{"formula": "Sr3AsN", "sg": "Pnma", "xc": "r²SCAN", "net magnetic moment [μB/atom]": 0.00}
{"formula": "ZnCuLaP2", "sg": "P3m1", "xc": "r2SCAN+rVV10", "net magnetic moment [μB/atom]": 0.00}